DFT results

NiLa2O4 [I4/mmm], under uniaxial strain of +4.5% in the [001] direction by DFT-PBEsol (remark: not the ground state) => calculated band gap 0.00 eV; vs observed: unstrained NiLa2O4 (K2NiF4 type, I4/mmm): band gap 4.0 eV
Ga2Ag2ScSr [P-3m1], under uniaxial strain of +1.5% in the [0001] direction by DFT-r2SCAN => volume 22.4 Å³ per atom
Pd4AuSc [F-43m] by DFT-r2SCAN => density of states within about 0.2 eV of the Fermi level 0.566 states/eV per atom, shear modulus (Hill average) 59.70 GPa, Young's modulus (Hill average) 159.1 GPa, elastic constant C11 223.9 GPa, elastic constant C12 125.6 GPa, elastic constant C44 67.98 GPa
YAlPAs [Cm] by DFT-r2SCAN => hole mass (harmonic mean over directions) 0.622 m_e, median energy of the optical transitions 3.652 eV
InSn2Sb3 [Cm] by DFT-PBEsol => formation energy 0.10 eV per atom
GeTiO4 [C2], on the lattice of GeSiO4 by DFT-HSE06 => calculated smallest direct gap 5.696 eV
Zn3MnTe2Se2 [Cmm2] by PBEsol+SOC (remark: not the ground state) => magnetic moment 0.62 μB per atom
Ti2Fe2Rh2AlGa [P-4m2] by HSEsol => calculated smallest direct gap 1.046 eV
Al2Se3 [Pna2_1], under uniaxial strain of +1.6% in the [100] direction by GW (G0W0@r2SCAN) => calculated smallest direct gap 2.057 eV; vs observed: unstrained Al2Se3 (wurtzite, P63mc): band gap 3.1 eV (298 K)
NiErO2 [R-3m] by PBEsol+DMFT (remark: not the ground state) => largest lasting moment of a d shell in the paramagnet 1.026 μB, largest instantaneous moment of a d shell 1.163 μB
Bi3Ca8AsO2 [Amm2] by DFT-HSE06 => formation energy -1.68 eV per atom
Ni2PtFe3 [Cmmm], strained +3.6% in shear between [001] and [100] by EAM (force field) => energy relative to the unstrained cell 4.234 meV/atom, shear stress 3.275 GPa
LaF3 [P6_3/mmc], under uniaxial strain of -1% in the [0001] direction by PBEsol+D3 => calculated band gap 6.14 eV; vs observed: unstrained LaF3 (P-3c1): band gap 9.7 eV
PtSnNbTe6 [R3], -1% biaxial strain parallel to (0001) by r2SCAN+SOC => density of states within about 0.2 eV of the Fermi level 0.447 states/eV per atom
TiPb2O4 [I4/mmm], external pressure of 12 GPa by DFT-HSE06 => calculated band gap 2.23 eV
ZnPt5Fe2 [I4/mmm], NSP calculation by HSE12 => density of states within about 0.4 eV of the Fermi level 0.441 states/eV per atom